Simulation summary

Compound & Symmetry & System & Theory & Remark & Result \\
\hline
two H sitting in one O vacancy of amorphous Ga-Zn oxide having Ga:Zn = 1:1 & - & mean over sites & HISS + transition-state theory with r2SCAN prefactors & a learned potential made the glass; not checked against measurements & log10 of the lowest-barrier hop's rate per second (charge 0, from two H on metals to one H on metal and a hydroxyl, at 100 °C) -9.2; log10 of the lowest-barrier hop's rate per second (charge 0, from two H on metals to one H on metal and a hydroxyl, at 250 °C) -2.9; log10 of the lowest-barrier hop's rate per second (charge 0, from two H on metals to one H on metal and a hydroxyl, at 400 °C) 0.7 \\
electron-induced dipolar dissociation of gaseous WClBr2 into Cl⁻ and WBr2⁺ & - & - & PBE0-D3(BJ)//ωB97X-D3(BJ) & not checked against measurements & thermochemical threshold energy at 0 K 8.76 eV \\
free-standing rhombohedral (R3) HfO$_2$(111) slab with 5 cation layers & - & indexed on a 5.1 × 5.1 × 5.1 Å cell, 1×2 cell, with 1 × (O²⁻ added on the positive face and O²⁻ taken off on the negative face) per 88 Å² cell, faces named by its polarization as cut & one-shot HSE06 on r2SCAN+rVV10 orbitals and geometries & not checked against measurements; the film left that phase as it relaxed, and what it became depends on the search; the k-mesh can miss a band edge & ionisation energy (polarization's positive face) 7.70 eV; ionisation energy (polarization's negative face) 7.68 eV; electron affinity (polarization's positive face) 2.03 eV; electron affinity (polarization's negative face) 2.01 eV; calculated band gap (counting any surface states) 5.66 eV \\
Cl/Al$_3$Ti(110) adlayer system with atomic Cl on the Al termination & - & 1.4 nm² cell & rev-vdW-DF2 & not checked against measurements & mean formation energy per adsorbate (0.7 per nm², against Cl2(g)) -2.28 eV; mean formation energy per adsorbate (2.9 per nm², against Cl2(g)) -2.29 eV; mean formation energy per adsorbate (4.3 per nm², against Cl2(g)) -2.28 eV \\
anatase TiO2 & I41/amd & vacancy of Ti, charge 0, spin 1, about C1 symmetry, nucleus: O with 2 Ti at 1.80 to 1.82 Å, 3.25 Å from the atom with the most spin & HSE06 & the state is in doubt & net p spin on the atom (in its PAW sphere) 0.011 electrons \\
non-crystalline In–Ga–Zn oxide with [In]:[Ga]:[Zn] = 1:2:1 & - & Ga atom (neighbours O at 1.86, 1.91, 1.91, 2.03 and 2.20 Å; nearest metal Zn at 2.87 Å; 2.96 Å from the defect) at interstitial H (charge 0; as H on metal; nearest metals Zn at 1.9 Å, Ga at 2.7 Å, Ga at 3.0 Å, Ga at 3.2 Å and Zn at 3.4 Å) & LAK on r2SCAN geometries & a learned potential made the glass; the structure isn't a minimum in HSE06; this form is never the stable one in HSE06 & net s spin on the atom (in its PAW sphere) -0.002 electrons; net p spin on the atom (in its PAW sphere) -0.002 electrons; net d spin on the atom (in its PAW sphere) 0.000 electrons \\
gaseous InCl3(AsH3)⁺ & - & doublet, in loosely held pieces, cation of: (arsine)trichloroindium & ωB97X-D3(BJ) & DFT may falsely share the charge between the ion's pieces & shortest In-Cl distance 2.237 Å; In-As distance 3.844 Å \\
clean Ge(001)-(2×1) apart from the reaction site & - & reaction BH2* → BH* + H* (decomposition of an adsorbed fragment; the group's H moves to a surface Ge atom that is two bonds from its site, and its B atom bonds to a surface Sn atom that is bonded to its site) at the two atoms of one dimer (Ge-BH2 and Sn-H), 2.56 nm² cell & transition-state theory on HSE06-D3(BJ)//r2SCAN+rVV10 & r2SCAN+rVV10 missed its lab check on barriers; the surface rearranged as it relaxed & log10 of the rate constant of crossing the barrier in s⁻¹ (300 °C) -2.8; log10 of the rate constant of crossing the barrier in s⁻¹ (400 °C) -0.4; log10 of the rate constant of crossing the barrier in s⁻¹ (500 °C) 1.4 \\
an O vacancy near the interface of amorphous Al2O3 on amorphous In3GaZn2O8 & - & 3.9 Å into the amorphous In3GaZn2O8 from interface 1, at a site bonded to 1 Ga + 2 In + 1 Zn & HSE06 & one site in one model; one charge is only metastable; the defect moves or rebonds away from this site; not converged with the cell's size; a charge may be bound only by the small cell; a lower structure may be missing; this method missed its lab check & transition level above valence band of amorphous In3GaZn2O8 (+2/+1) 3.56 eV; transition level below conduction band of amorphous In3GaZn2O8 (+2/+1) -1.29 eV; transition level above valence band of amorphous Al2O3 (+2/+1) 3.41 eV; transition level below conduction band of amorphous Al2O3 (+2/+1) 2.03 eV \\
the gas-phase reaction Fe(dmp)3 → Fe(dmp)2 + dmp & - & dmp: 3-dimethylaminopropyl & ωB97M-V//PBE0-D3(BJ) & not checked against measurements; a ground state's spin is unsure & bond dissociation enthalpy at 298 K 138.4 kJ/mol; Gibbs energy of reaction at 298 K and 1 bar 67 kJ/mol; Gibbs energy of reaction at 500 K and 1 bar 17 kJ/mol; Gibbs energy of reaction at 700 K and 1 bar -32 kJ/mol \\
atomic Cl adsorbed on AlN(0001), with three F for every four top Al atoms & - & coverage 1.00 per nm² & r2SCAN+rVV10 & the slab has an unscreened polarization field; a bond of the surface opens & net Bader charge on the adsorbate -0.84 e; vacuum level shift on adsorption -0.45 eV; magnitude of the adsorbate's Hirshfeld spin moment 0.00 μB \\
isolated neutral Be–Rb diatomic system & - & lowest electronic state found & scalar-relativistic r2SCAN & - & energy of the next electron configuration found above the lowest (0.9 Å apart) 0.06 eV; energy of the next electron configuration found above the lowest (1 Å apart) 0.04 eV; energy of the next electron configuration found above the lowest (1.1 Å apart) 0.09 eV; energy of the next electron configuration found above the lowest (1.2 Å apart) 0.23 eV; energy of the next electron configuration found above the lowest (1.3 Å apart) 0.34 eV; energy of the next electron configuration found above the lowest (1.4 Å apart) 0.40 eV \\